DFT results

r²SCAN on r²SCAN+rVV10 geometries gives a free-standing (111) film of 5 cation layers cut from monoclinic (P21/c) ZrO2 (with 1 HF taken up on each face per 49 Å² cell) (remark: not checked against measurements) a surface energy (mean of both faces, relative to the crystal and free HF at 0 K) of 0.6 J/m2, an E_form from bulk monoclinic P21/c and free molecular HF at 0 K of 196.2 meV per cation and a ΔE_ads per HF vs. the bare slab (exothermic if negative) of -2.172 eV. r²SCAN+rVV10 predicts that a substrate-free Hf0.5Zr0.5O2 film 5 cation layers thick, cut parallel to the (111) plane of the non-polar Pbcn crystal (bare slab biaxially strained by +1.5%, Hf and Zr on alternating cation planes, indices based on a 4.9 × 5.7 × 5.2 Å unit cell) (remark: not checked against measurements) has a surface energy (mean of both faces, relative to the equally strained crystal) of 1.6 J/m2, a ΔE vs. unstrained bulk m-phase (P21/c) of 646.9 meV per cation, a total energy of the uncleaved crystal at matching strain relative to that of undeformed monoclinic bulk (space group P21/c) of 147.4 meV per cation and an absolute value of the vacuum-level discontinuity across the film of 0.12 eV. one-shot HSE06 on r²SCAN+rVV10 orbitals and geometries predicts that a vacuum-separated HfO2 (001) slab containing 6 cation planes and constructed from the tetragonal structure (space group P42/nmc) (indices in the a, b, c = 3.6, 3.6, 5.2 Å setting, adsorbate-free) (remark: not checked against measurements) has a surface energy (mean of both faces) of 1.3 J/m2, a ΔE vs. bulk monoclinic (P21/c) of 507.9 meV per cation and a bulk energy of the parent phase with respect to monoclinic P21/c bulk of 155.5 meV per cation.